Computed values

When Na_Hf in monoclinic HfO2 (spin-polarized, total moment 1 μB at charge state 0 and 0 μB at charge state -1, not the lowest-energy structure but a metastable one at charge state 0) is calculated with DD-r²SCAN + one-dimensional multiphonon theory with HSE06 coupling (remark: the host also self-traps holes; from an extrapolated curve; near or past the s-wave limit, so it only shows fast capture; such values missed their lab check badly, and real capture can be far faster), the direct multiphonon capture cross-section at 300 K (hole capture at charge -1) is 5.7e-13 cm².